DFT results

[HSE06 ΔSCF on r²SCAN geometries] diamond cubic elemental silicon, defect pair of Te on a lattice site and interstitial O, charge +2, atom: Si with 1 O at 1.60 Å, 2 Si at 2.31 Å and 1 Te at 2.62 Å, 1.6 Å from the defect (remark: such values missed their lab check; one k-point can split like atoms by about 0.3 eV; the frozen core may make Si's shifts 10 to 20% too large): Si 2p XPS chemical shift relative to the defect-free host = 1.99 eV
[HSE06 ΔSCF] SiO2 on Si3N4, Si atom (bonded to 1 O at 1.61 Å, 2 N at 1.67 to 1.80 Å and 1 Cl at 2.02 Å; bonded to the added Cl; 0.8 Å into the amorphous Si3N4 from the interface) at a Si dangling bond (backed by two N and one O) with added Cl (charge 0; 0.1 Å into the amorphous SiO2 from the interface) in a stack (remark: atoms' shifts narrowly missed their lab check; one small model of the interface; the frozen core made Si's shifts 12% too large in test molecules): Si 2p BE shift vs. the same atom without the defect = 0.69 eV